| Compound | System | Method | Remark | Segregation energy from the same sort of site in bulk CoSi2 (negative if bound) (most stable site) [eV] |
|---|---|---|---|---|
| substitutional Cu on Si sites at the Σ11 (113)[1-10] STGB in fluorite CoSi2 | solute coverage 1.07 atoms/nm² | DFT (r2SCAN) | not checked against measurements | -1.27 |